1. BaP8 (P-1): HSE06+SOC thermoelectric power of the undoped crystal at 900 K with density-of-states scattering -118 μV/K
2. NaSr3PdO6 (No. 167): r2SCAN per-axis rms displacement of Na atoms from equilibrium at 298 K 0.095 Å, per-axis rms displacement of Sr atoms from equilibrium at 298 K 0.078 Å, per-axis rms displacement of Pd atoms from equilibrium at 298 K 0.059 Å, per-axis rms displacement of O atoms from equilibrium at 298 K 0.084 Å
3. LaGaOSe2 (Pca21): r2SCAN highest linear electro-optical (Pockels) coefficient 1.57 pm/V, largest product of the cubed refractive index and the Pockels coefficient 25.0 pm/V, maximum electro-optic figure of merit n³r/ε (ε along the field) 1.49 pm/V
4. Bi3NbO7 (No. 2), CB electrons: HSE06+SOC S (900 K, doping 1e+18 cm⁻³) -752 μV/K, S (900 K, doping 1e+19 cm⁻³) -554 μV/K, S (900 K, doping 1e+20 cm⁻³) -355 μV/K, S (900 K, doping 1e+21 cm⁻³) -153 μV/K